Calculated properties

Formula  Space group  Method  ΔH_f [eV per atom]
CdSbTe₃  C2/m, #12  optB88-vdW  -0.02